r2SCAN gives Hf6InSn (P4/mmm) (remark: metallic, and in good metals electrons carry most of the heat) a bulk over shear modulus of 1.98, a longitudinal sound speed of 3.87 km/s, a transverse sound speed of 2.13 km/s, a mean sound speed of 2.37 km/s, a Debye temperature of 254 K and a minimum lattice thermal conductivity of 0.58 W/(m K).
r2SCAN predicts that ScMg8Pd6 (R-3) has a nearest neighbours (Sc–Pd) of 2.69 Å and a nearest neighbours (Mg–Pd) of 2.70 Å.
r2SCAN gives HfVSn (P4/nmm) a net moment of 0.00 μB/atom.
HSE06 gives alluaudite-type AgMn3(H2AsO4)(AsO4)2 a sizes of the largest moments within atomic spheres (Mn) of 4.31 μB.